DFT results

| Compound | Symmetry | Functional | Result |
|---|---|---|---|
| Gd$_6$CoCl$_{10}$ | #2 | r²SCAN+rVV10 | elastic constant C$_{11}$ 57.5 GPa; elastic constant C$_{12}$ 8.4 GPa; elastic constant C$_{13}$ 13.4 GPa; elastic constant C$_{22}$ 58.1 GPa; elastic constant C$_{23}$ 7.5 GPa; elastic constant C$_{33}$ 49.2 GPa |
| Mg$_8$ZnGa$_2$ | #12 | r2SCAN meta-GGA | elastic constant C$_{44}$ 29.2 GPa; elastic constant C$_{55}$ 11.7 GPa; elastic constant C$_{66}$ 22.6 GPa; elastic constant C$_{15}$ -8.0 GPa; elastic constant C$_{25}$ 2.5 GPa; elastic constant C$_{35}$ 3.5 GPa |